Task: estimate the DFT-r2SCAN result for In<sub>2</sub>Sc<sub>2</sub>Y<sub>4</sub>SN<sub>7</sub> (space group Imm2) (far pair).
Answer: shortest distance between the two S atoms 5.809 Å